rVV10 run on orthorhombic VTe5 (space group No. 63), 2D slab, thickness of 2 layers finished: density of states within about 0.2 eV of the Fermi energy = 0.233 states/eV per atom, maximum site-projected spin moment = 1.253 Bohr magnetons
vdW-DF3-opt2 run on tetragonal BaAg2GaSn (space group No. 129) finished: density of states within about 0.2 eV of the Fermi energy = 0.537 states/eV per atom
DFT-PBEsol run on Mg3La2Zn3 (space group R3m), (11-20) surface, 12.5 Å film finished: density of states within about 0.2 eV of the Fermi energy = 0.649 states/eV per atom
DFT-PBEsol run on tetragonal PtNi2Cu5(100) (space group No. 139), 5.4 Å slab finished: density of states within about 0.2 eV of the Fermi energy = 1.054 states/eV per atom, spin polarization ratio near the Fermi energy = -59.38 %, maximum site-projected spin moment = 0.439 Bohr magnetons